When the reaction FC6H4NH2* → FC6H4NH2 at a full inhibitor layer of FC6H4NH2 (bound by FC6H4NH2 + OH* → C6H5NF* + H2O; 3.3 per nm²) on OH-terminated amorphous HfO$_{2}$ (6.7 OH nm⁻²) (A = 1.19 nm² per cell) is calculated with transition-state theory on r2SCAN+rVV10 (remark: this method missed its lab check on layers' densities and losses; one patch of a glass that a learned potential made), the activation energy from the local Arrhenius slope for gaseous product desorption at 250 °C is 1.18 eV, the log10 of the prefactor of desorption of the gaseous product in s⁻¹ at 250 °C is 18.1 and the log10 of the desorption rate constant of the gaseous product in s⁻¹ at 250 °C is 6.7.